Computed values

crystal & case & theory & remark & Gibbs energy of the first transition state relative to the separated reactants (Si-O forms, 25 °C) [kJ/mol] \\
\hline
hydrolysis of the Si–N bond in the silicon nitride cluster model SiF$_3$-N(SiH$_3$)$_2$ by water in aqueous solution & microsolvated by 4 additional waters, in pure water, associative channel & r2SCAN-D4/SMD//B3LYP-D4 & this method missed its lab check; no saddle was found, so a constrained structure stands in for it & 30.7 \\